r2SCAN run on SnO in P212121, no. 19 finished: hole mass (along b) = 0.30 m_e, hole mass (along a) = 0.55 m_e, hole mass (along c) = 1.5 m_e
r2SCAN run on LaSc4Cu5 in P4/mmm, no. 123 finished: formation energy = -0.23 eV per atom
r²SCAN+U+rVV10 run on CrBrCl2 in C2/m, no. 12 finished: electron mass within layers = 4.2 m_e, electron density of states mass = 3.0 m_e, effective density of conduction states at 300 K = 1.3e+20 per cm³, distance to the next conduction band of its spin = 0.01 eV, distance to the conduction bottom of the other spin = 1.08 eV, hole mass = 3.1 m_e
r2SCAN run on LiAuSn in P63/mmc finished: interband ε2 (0.5 eV) = 42, interband ε2 (0.75 eV) = 43, interband ε2 (1 eV) = 24, interband ε2 (1.25 eV) = 21, interband ε2 (1.5 eV) = 22, interband ε2 (2 eV) = 23
r2SCAN run on Mg3CuAg2 in P4/mmm finished: calculated band gap = 0.00 eV
HSE06 run on HgInI in P3m1, no. 156 finished: calculated band gap with spin-orbit coupling = 0.00 eV
r²SCAN+U run on LaNiIrO6 in P312 finished: hole mass (in the ab plane) = 10 m_e, hole mass (along c) = 10 m_e
r²SCAN+rVV10 shifted to the HSE06 gap run on Sr3Si2As4 in C2/c finished: refractive index at 589 nm (nearly perpendicular to the bc plane) = 3.42, refractive index at 589 nm (at 3° from c) = 3.60, refractive index at 589 nm (along b) = 3.80
r2SCAN run on YFe2P2 in I4/mmm, no. 139 finished: mean Bader basin volume (Y) = 13.9 Å³, mean Bader basin volume (Fe) = 11.2 Å³, mean Bader basin volume (P) = 16.7 Å³
r²SCAN+rVV10 shifted to the HSE06 gap run on Cs3TmAc2Se6 in C2/m, no. 12 finished: refractive index at 589 nm (perpendicular to the ab plane) = 2.26, refractive index at 589 nm (along b) = 2.35, refractive index at 589 nm (along a) = 2.35
r2SCAN run on Dy2Ti3Si4 in P41212, no. 92 finished: formation energy = -0.86 eV per atom
r2SCAN run on K2Am2Ti3O10 in Fmm2, no. 42 finished: nearest neighbours (Ti–O) = 1.75 Å, nearest neighbours (Am–O) = 2.49 Å, nearest neighbours (K–O) = 2.75 Å
r²SCAN+U run on In3PuCl6 in P21/c, no. 14 finished: energy above hull = 37 meV/atom, density = 4.11 g/cm³
r2SCAN run on Ca3Y3N5 in P-1 finished: shear modulus = 59.7 GPa, Young's modulus = 147 GPa, Poisson ratio = 0.23, density = 4.08 g/cm³, hydrostatic bulk modulus = 91.6 GPa, universal anisotropy index = 0.29
r2SCAN run on ScAg2Sb in P4/mmm, no. 123 finished: resistivity times mean free path along worst axis = 39.5 ×10⁻¹⁶ Ω m²
r2SCAN run on Sr3Nb2O7 in I4/mmm, no. 139 finished: wavelength (dip in reflectance) = 490 nm, reflectance (dip in reflectance) = 2 %
r²SCAN+rVV10 run on Rb2SnIBr5 in I4mm, no. 107 finished: mean Bader basin volume (Rb) = 29.9 Å³, mean Bader basin volume (Sn) = 14.8 Å³, mean Bader basin volume (I) = 45.1 Å³, mean Bader basin volume (Br) = 38.6 Å³
r2SCAN run on Mg2FeIr5B2 in P4/mbm, no. 127 finished: bulk modulus = 239 GPa
r2SCAN run on PbAl2O5 in Cmcm, no. 63 finished: distance to the next valence band = 0.00 eV
r2SCAN run on WRuRhIr in Pmmm, no. 47 finished: permittivity at 633 nm (ε1) = -4.1, permittivity at 633 nm (ε2) = 54
r2SCAN run on MgPd3Au2 in Cmmm, no. 65 finished: states at Fermi level with spin-orbit coupling = 0.32 per eV per atom
HSE06 run on CuGePSe in R3m, no. 160 finished: calculated band gap = 0.00 eV
r2SCAN run on Hf2CuIn in P4/mmm finished: mean Bader basin volume (Hf) = 16.9 Å³, mean Bader basin volume (Cu) = 17.9 Å³, mean Bader basin volume (In) = 24.0 Å³
r2SCAN run on MgNi6Al5 in Immm, no. 71 finished: calculated band gap = 0.00 eV